| Formula | System | Functional | Remark | Intrinsic activation energy (relative to the adsorbed reactant) [eV] | Transition-state energy vs. reactants at infinite separation [eV] |
|---|---|---|---|---|---|
| α-cristobalite SiO2(101) with 4.9 single silanols per nm² | etch step (*O)SiF3 + HF(g) + HF(g) → *OH + HF(g) + SiF4(g) (HF breaking the last Si-O back bond, with a second HF as the proton's relay; once the site has reacted with 2 HF), 1.63 nm² cell | ωB97M-V//r2SCAN+rVV10 with a CCSD(T) cluster correction | r2SCAN+rVV10 missed its lab check on barriers; a higher saddle may lie on the way; the saddle covers only a later part of the step | 1.59 | 0.46 |